DFT results

* orthorhombic ordered Ge₀.₇₅Si₀.₂₅O₂ (Cmmm, orthorhombic), +2% isotropic strain within the (001) plane: PET-OMAD-S (machine-learned potential) volume per atom 9.3 Å³/atom